Computed values

ordered PtSSe0.5Te0.5 [C2/m] by rev-vdW-DF2 => density of states within about 0.4 eV of the Fermi level 0.278 states/eV per atom
AsCuILu [P3m1], at the lattice parameters of LuCuPI by HSE => computed band gap 1.90 eV
wurtzite BeTe [P63mc], -1.5% biaxial strain in the (0001) plane by HSE06@PBE => computed smallest direct gap 3.779 eV; vs experiment: unstrained BeTe (F-43m): smallest direct gap = 4.1 eV (298 K)
ordered Zr0.25Ti0.75O2 [Cm] by GGA-PBEsol => computed smallest direct gap 2.626 eV
Cd3Al [P4/mmm] by r²SCAN => density of states within about 0.2 eV of the Fermi level 0.381 states/eV per atom
LiNiSi4 [I4/mcm] by GGA-PBE => magnetic moment 0.00 μB per atom
MoNiSi [F-43m] by GGA-PBEsol => density 7.139 g/cm³, mean distance to the nearest neighbour 2.399 Å, lattice constant a 5.540 Å, mean distance from the Mo site to its 4 nearest neighbours 2.399 Å
maldonite (Au2Bi) by WC => density of states within about 0.2 eV of the Fermi level 0.225 states/eV per atom
Hg-1223 (Ba2Ca2Cu3HgO8) by LAK => density of states within about 0.4 eV of the Fermi level 0.166 states/eV per atom
O6Si2Sn [C222] by GGA-PBE => lattice constant a 5.239 Å, lattice constant b 9.621 Å, lattice constant c 5.913 Å, density 3.018 g/cm³, mean distance to the nearest neighbour 1.661 Å, shortest distance from Sn to its first shell of neighbours 1.944 Å
β-MoSi2 [P6_222], +1.6% uniaxial deformation along [1-100] by GGA-PBEsol => mean transverse strain -0.296 %
ordered HfSn0.5Si0.5O4 [I-4m2], (100)-plane biaxial strain: +1% by GGA-PBE => energy relative to the unstrained cell 1.802 meV/atom, mean in-plane stress, positive in tension 2.736 GPa